DFT results

r2SCAN run on MgAu3 (space group I4/mmm), (114) surface plane finished: γ_surf = 0.93 J m⁻²
r2SCAN run on Ca2In2O5 (space group Pnma), (141) surface plane finished: γ_surf = 1.26 J m⁻²
r2SCAN run on V4Mn5Al (space group P4/m) finished: formation energy from the elements = -0.28 eV per atom
r2SCAN run on SrGa4O7 (space group C2/c) finished: formation energy from the elements = -2.30 eV per atom